Simulation summary

Compound & Space group & Method & Magnetic moment [Bohr magnetons per atom] \\
\hline
LiMn2F6 & P42/mnm & r2SCAN meta-GGA & 1.0 \\